Calculated properties

The reaction Mo(CO)6 → Mo(CO)5* + CO at a full inhibitor layer of bis(dimethylamino)dimethylsilane (bound by SiMe2(NMe2)2 + H* → SiC4H12N* + C2H7N; 1.8 per nm²), less one molecule per cell, on amorphous Al2O3 with 7.2 OH per nm² (1.11 nm² cell, gas at 10 Pa) was studied in transition-state theory on HSE06-D3(BJ)//r2SCAN+rVV10 (remark: not checked against measurements; an unconfirmed saddle; one patch of a glass that a learned potential made; the slab has a lower form; with estimated vibrations), where its Arrhenius activation energy of the reaction from the adsorbed state (250 °C) equals 1.14 eV, its log10 of the rate constant of the reaction from the adsorbed state in s⁻¹ (250 °C) equals 1.1, its log10 of the reverse rate constant in s⁻¹ (250 °C) equals 5.3 and its log10 of the reaction probability per collision (250 °C) equals -8.1.